compound, case, functional, remark, result
amorphous oxide of Ga and Zn in the atomic ratio 5:1, "O atom (bonded to 2 Ga and 1 Zn; 2.50 Å from the defect) at interstitial H (charge -1; as H on metal; nearest metals Ga at 1.5 Å, Ga at 1.8 Å, Ga at 3.0 Å, Ga at 3.1 Å and Ga at 3.2 Å)", r2SCAN, "not checked against measurements; a learned potential made the glass; usually not the lowest form at this charge; without the cell's charged background, about 0.2 eV higher per unit of positive charge; with the core hole its sign may differ", "initial-state ΔBE(O 1s) vs. the O mean in the defect-free film 0.06 eV; initial-state contribution to the O 1s binding energy shift, referenced to the same atom with no defect present 0.26 eV"
"AlN(0001), with NH2 on three in four of the top Al atoms and NH3 on the rest", "reaction N-H* + Hf(OtBu)4 → N-Hf(OtBu)3* + tBuOH (Hf(OtBu)4 = tetrakis(tert-butoxo)hafnium), 1.00 nm² cell", rev-vdW-DF2//r²SCAN+rVV10, r2SCAN+rVV10 missed its lab check on barriers; crowded by its periodic images; the polar slab has an unscreened field, "ETS − EIS, with the adsorbed state as initial state (IS) 1.34 eV; TS energy relative to separated reactants 0.34 eV"
Langmuir–Hinshelwood step cyclo[C(C(CH3)2)CHCHC(CH3)(O)CHCH](a) + O(a) → cyclo[C(C(CH2)(CH3))CHCHC(CH3)(O)CHCH](a) + OH(a) over Ru(10-11), -, r²SCAN+rVV10//rev-vdW-DF2, not checked against measurements, reaction energy for separately adsorbed reactants and products 0.03 eV
Ge(001)-(2×1)-H surface, "reaction H* + H* → H2(g) (recombinative desorption) with one atom from each of two neighbouring top atoms that aren't dimerised (GeH-H and GeH-H), surface supercell of 2.56 nm²", transition-state theory on HSE06-D3(BJ)//r²SCAN+rVV10, r2SCAN+rVV10 missed its lab check on barriers; a lower path may exist, common logarithm of the reaction rate constant over the barrier (s⁻¹) at T = 300 °C -2.8; common logarithm of the reaction rate constant over the barrier (s⁻¹) at T = 400 °C -0.1; common logarithm of the reaction rate constant over the barrier (s⁻¹) at T = 500 °C 2.0